Calculations on CaTh3As4 in Pm-3m, cubic with r2SCAN yield a density of 7.93 g/cm³, an energy above competing phases of -10 meV/atom, a cohesive energy of 5.54 eV/atom and a states at Fermi level of 0.32 per eV per atom. Calculations on hexagonal strontium nickelate with r2SCAN yield a density of 5.44 g/cm³ and a cohesive energy of 4.93 eV/atom. Calculations on NbMoB4 in Immm, orthorhombic with r2SCAN yield a density of 7.16 g/cm³, a cohesive energy of 6.65 eV/atom and a states at Fermi level of 0.39 per eV per atom. With r²SCAN+rVV10, we obtain for Li2InAs in Fm-3m a density of 4.70 g/cm³, an energy above competing phases of 177 meV/atom, a cohesive energy of 2.67 eV/atom and a states at Fermi level of 0.03 per eV per atom. With r²SCAN+rVV10, we obtain for chalcopyrite CuBTe2 a density of 6.40 g/cm³, an energy above competing phases of 138 meV/atom and a cohesive energy of 3.76 eV/atom. With r2SCAN, we obtain for SeI2Br in Imm2, orthorhombic a density of 3.57 g/cm³, an energy above competing phases of 78 meV/atom, a cohesive energy of 1.58 eV/atom and a states at Fermi level of 0.16 per eV per atom. In the lab, Ba(IO3)2 (C2/c) shows a density of 5.23 g/cm³ (293 K). Calculations on barium iodate (Ba(IO3)2) in R3, rhombohedral with r2SCAN yield a density of 4.54 g/cm³, an energy above competing phases of 97 meV/atom and a cohesive energy of 3.44 eV/atom. In experiments on BaHgGeSe4 (Ama2), the density is 5.812 g/cm³ (orthorhombic, 153 K, calculated from lattice parameters, X-ray). Calculations on BaHgGeSe4 in Ama2 with r²SCAN+rVV10 yield a density of 5.77 g/cm³, an energy above competing phases of -9 meV/atom and a cohesive energy of 3.50 eV/atom. Calculations on TaNiTe2 in Pmna with r²SCAN+rVV10 yield a density of 9.07 g/cm³, an energy above competing phases of -4 meV/atom, a cohesive energy of 4.98 eV/atom and a states at Fermi level of 0.41 per eV per atom. With r²SCAN+rVV10, we obtain for Ba2GeSiO6 in Cm, monoclinic a density of 4.78 g/cm³, an energy above competing phases of 26 meV/atom and a cohesive energy of 5.93 eV/atom. Calculations on CuZn2AlS4 in I-4, tetragonal with r2SCAN yield a density of 3.83 g/cm³, an energy above competing phases of 3 meV/atom and a cohesive energy of 3.75 eV/atom. Experimentally, NaUO3 (Pnma) has a density of 7.2 g/cm³ (orthorhombic CaTiO3 type, X-ray density, X-ray powder diffraction). Calculations on orthorhombic perovskite sodium uranate(V) with r2SCAN yield a density of 7.29 g/cm³, an energy above competing phases of -57 meV/atom and a cohesive energy of 6.15 eV/atom. With r²SCAN+rVV10, we obtain for PdBr2F in Immm, orthorhombic a density of 5.47 g/cm³, an energy above competing phases of 6 meV/atom, a cohesive energy of 2.80 eV/atom and a states at Fermi level of 0.35 per eV per atom. With rev-vdW-DF2, we obtain for Li(H2S)(SH) in C2/m, monoclinic a density of 1.24 g/cm³ and an energy above competing phases of 29 meV/atom. Measurements on CsSb (P212121) find a density of 4.58 g/cm³ (X-ray). With r²SCAN+rVV10, we obtain for cesium monoantimonide (CsSb) in P212121, orthorhombic a density of 4.57 g/cm³, an energy above competing phases of -45 meV/atom and a cohesive energy of 2.41 eV/atom. Calculations on ThNCl in P4/nmm with r2SCAN yield a density of 7.98 g/cm³, an energy above competing phases of -318 meV/atom and a cohesive energy of 6.45 eV/atom. With r2SCAN, we obtain for Sr4Ni4Ge in P3m1, trigonal a density of 4.37 g/cm³, a cohesive energy of 3.50 eV/atom and a states at Fermi level of 0.737 per eV per atom. With r2SCAN, we obtain for CsCuMgS2 in I-4m2, tetragonal a density of 3.99 g/cm³, an energy above competing phases of 8 meV/atom and a cohesive energy of 3.65 eV/atom. Calculations on LuAuO2 in R-3m, rhombohedral with r2SCAN yield a density of 10.74 g/cm³, an energy above competing phases of 58 meV/atom and a cohesive energy of 5.78 eV/atom. Calculations on TiVCN in R3m, rhombohedral with r2SCAN yield a density of 5.60 g/cm³, an energy above competing phases of 91 meV/atom, a cohesive energy of 6.62 eV/atom and a states at Fermi level of 0.40 per eV per atom. In experiments on LaRhO3 (Pnma), the density is 7.866 g/cm³ (perovskite, from unit-cell volume). With r2SCAN, we obtain for perovskite lanthanum rhodium oxide a density of 7.68 g/cm³, an energy above competing phases of -70 meV/atom and a cohesive energy of 5.97 eV/atom. Calculations on LiBaN in P42/mmc, tetragonal with r2SCAN yield a density of 4.25 g/cm³, a cohesive energy of 3.29 eV/atom and a states at Fermi level of 0.04 per eV per atom. Calculations on Cs6Tl4Ca5Cl20 in Imm2 with r²SCAN+rVV10 yield a density of 3.70 g/cm³, an energy above competing phases of 40 meV/atom and a cohesive energy of 3.76 eV/atom. With r2SCAN, we obtain for NaCuP in P63/mmc, hexagonal a density of 3.50 g/cm³, a cohesive energy of 3.11 eV/atom and a states at Fermi level of 0.544 per eV per atom.